SrIr2Zn3 (#63) by r2SCAN meta-GGA -> plasma frequency 3.26 eV, rms Fermi velocity 3.78 ×10⁵ m/s, resistivity times mean free path 20.0 ×10⁻¹⁶ Ω m², lowest plasma frequency 2.24 eV, highest plasma frequency 4.06 eV, resistivity times mean free path along best axis 14.5 ×10⁻¹⁶ Ω m²